With GGA-PBEsol, we obtain for scandium aluminate (R-3c) (at a pressure of 15 GPa) a unit-cell parameter a of 5.032 Å, a c of 12.05 Å, a calculated density of 4.522 g/cc, an average nearest-neighbour interatomic distance of 1.872 Å, a shortest Sc–neighbor distance in the first coordination shell of 2.002 Å and a longest Sc bond length in the first coordination shell of 2.002 Å. When ScAlO3 (perovskite, Pnma) at ambient pressure is measured, the density is 4.28 g/cm³.